Simulation summary

crystal, case, method, remark, q_Bader(attacked Hf) [e], Bader charge q(N) of the leaving atom [e]
a-Hf2Si2O5N2, "reaction Hf-N + H2O → Hf-OH + H-N of one molecule with one Hf-N bond, at one 2.08 Å bond picked as typical, with the attacked Hf bonded to 5 O and 2 N, and the leaving N to 1 Si and 2 Hf at angles of 106° and 122° to the bond, before the molecule comes", r2SCAN+rVV10, a learned potential made the glass, 2.56, -1.93